{"formula": "wurtzite AlN", "sg": "P63mc", "case": "Zn on Al's site next to Zr on Al's site, charge +1, spin 1/2, about Cs symmetry, nucleus: N with 3 Al at 1.90 Å and 1 Zn at 2.18 Å, with the most spin", "xc": "DD-PBE0 on HSE06 geometries", "isotropic ¹⁴N hyperfine coupling a [MHz]": 16.0, "axial ¹⁴N hyperfine coupling b (A∥ = a + 2b) [MHz]": 29.1, "quadrupole coupling eQVzz/h of ¹⁴N [MHz]": 5.43, "net spin on the atom (in its Voronoi cell) [electrons]": 0.606}
{"formula": "h-BN", "case": "aluminum at the boron position, at the measured lattice, charge -1, spin 1/2, about Cs symmetry, nucleus: N with 3 B at 1.44 to 1.50 Å, 1.5 Å from the atom with the most spin", "xc": "DFT-HSE06", "remark": "this charge is never the stable one", "isotropic ¹⁴N hyperfine coupling a [MHz]": 25.8, "axial ¹⁴N hyperfine coupling b (A∥ = a + 2b) [MHz]": 4.01, "quadrupole coupling eQVzz/h of ¹⁴N [MHz]": 0.78, "field-gradient asymmetry η": 0.79, "net spin on the atom (in its Voronoi cell) [electrons]": 0.083, "net s spin on the atom (in its PAW sphere) [electrons]": 0.009}